Na₂ScO₆I(11-20) surface in R-3 (11.0 Å slab) was studied in DFT (LDA), where its E_vac − E_VBM equals 6.56 eV.
W substituting for Mo in a sheet of Cu2MoSe4 (1 in 4) was studied in DFT (LDA), where its E_vac − E_VBM equals 5.44 eV.
CdGe₂O₅(100) surface in P-1 (9.7 Å slab) was studied in hybrid DFT (HSE06), where its E_vac − E_VBM equals 7.92 eV.
MgTaN₂(101) surface in I4₁/amd (3.8 Å slab) was studied in DFT (r2SCAN), where its E_vac − E_VBM equals 3.18 eV.
Within DFT (LDA), HfGeO₄(100) surface in P-42₁m (4.6 Å slab) is found to have an E_vac − E_VBM of 7.93 eV.
Within HSEsol, the (100) surface of MgCdZn2O4 in I-4m2 (4.4 Å film) is found to have an E_vac − E_VBM of 5.45 eV.
In substituting for Ga in a sheet of GaBNP (1 in 8) was studied in r2SCAN+D3(BJ), where its E_vac − E_VBM equals 5.50 eV.
Cu₂InAlTe₄(100) surface in I-42m (12.2 Å slab) was studied in optPBE-vdW, where its E_vac − E_VBM equals 4.67 eV.
Within HSE12, In₂PAs(010) surface in Cm (8.5 Å slab) is found to have an E_vac − E_VBM of 5.62 eV.
Within hybrid DFT (HSE06), Tl₂HgSnTe₄(100) surface in I-42m (4.2 Å slab) is found to have an E_vac − E_VBM of 5.46 eV.
BaAu₂SnS₄(010) surface in I222 (3.8 Å slab) was studied in r2SCAN+SOC, where its E_vac − E_VBM equals 5.86 eV.
Within DFT-PBEsol, the (100) surface of Cs3ReO4 in I-42m (10.1 Å film) is found to have an E_vac − E_VBM of 2.94 eV.
Within DFT (r2SCAN), FrNbF₆(11-20) surface in R-3 (8.1 Å slab) is found to have an E_vac − E_VBM of 9.91 eV.
Ba₄SiCl₄(110) surface in C2/m (13.2 Å slab) was studied in WC, where its E_vac − E_VBM equals 2.76 eV.
Within DFT-PBEsol, an Al-on-Ga substitution (next to 1 Ga, 1 S and 2 Te) in a sheet of Ga₃TeSeS (5.56% Al doping) (remark: doubtful) is found to have an E_vac − E_VBM of 5.22 eV.
La₂SnO₅(100) surface in Pbam (9.8 Å slab) was studied in TASK, where its E_vac − E_VBM equals 5.77 eV.